Pd₂Se₃ [R3̄c, #167] / DFT-r2SCAN / average partial charge on palladium by Bader partitioning 0.28 e / average partial charge on selenium by Bader partitioning -0.19 e
TaNbVMo [Imm2, #44] / DFT-r2SCAN / density of states at the Fermi energy including spin-orbit interaction 0.96 per eV per atom